Formula, Case, Method, Remark, Result
amorphous oxide with a metal composition of In:Ga:Zn = 1:4:1, "In atom (bonded to 5 O; 3.99 Å from the defect) at an O vacancy holding two H (charge +2; as one H on metal and a hydroxyl; the missing O was bonded to 2 Ga and 1 Zn; nearest metals Ga at 1.8 Å, Ga at 1.9 Å, Zn at 2.6 Å, Ga at 2.9 Å and Ga at 3.7 Å)", LAK on r2SCAN geometries, "such values missed their lab check, which had only other elements; a learned potential made the glass", quadrupole coupling constant C_Q of ¹¹⁵In -134 MHz
"MeOH adsorbed on Si(100)-(2×1), with one Br on each dimer atom", "adsorbed as the whole molecule, 0.85 per square nanometre", HSE06-D3//r2SCAN+rVV10, not checked against measurements, "adsorption energy, defined as E(adsorbate/surface) − E(surface) − E(free adsorbate) -0.23 eV"
amorphous oxide with a metal composition of In:Ga:Zn = 4:1:1, "In atom (bonded to 5 O; to 6 O without the defect; 2.18 Å from the defect) at an O vacancy with one H 2.9 Å away (charge -1; as H on metal; the missing O was bonded to 3 In and 1 Zn; the metals nearest to the vacant site are In at 1.9 Å, In at 2.1 Å, Zn at 2.2 Å, In at 2.2 Å and In at 3.6 Å)", r²SCAN, "not checked against measurements; a learned potential made the glass; it may ionize in a larger cell; metals trap two of the electrons, and in HSE06 such forms are almost never as stable as charge +1; without the cell's charged background, about 0.2 eV higher per unit of positive charge; with the core hole its sign may differ", "initial-state chemical shift of the In 1s binding energy from its mean in the defect-free film 0.40 eV; In 1s binding energy shift in the initial-state approximation, relative to the same atom without the defect 0.25 eV"
"bare α-quartz SiO2(0001), closed by siloxane bridges", "surface O atom (bonded to Si, and to Hf of the adsorbate; 0.1 Å above the adsorbate-free surface's top heavy atom) beside the adsorbed product of the step HfCl4 → HfCl3* + Cl*, coverage 0.70 per nm²", r2SCAN ΔSCF on r2SCAN+rVV10 geometries, "its lab check passed, but had no case like this; the product may have lower forms", "O 1s binding energy (referenced to the vacuum level of the adsorbate-free surface, calibrated to one measured line) 536.81 eV; O 1s chemical shift referenced to the substrate's own O 1s line -1.50 eV; initial-state O 1s chemical shift referenced to the substrate signal -0.82 eV; O 1s core-level shift from the substrate line (final-state part only) -0.68 eV"